Computed values

Within DFT (r2SCAN), BaAg2TiS4 (space group I222) is found to have a static dielectric constant of 15.

Within DFT (r2SCAN), alpha-silver metavanadate (space group C2/c) is found to have a static dielectric constant of 9.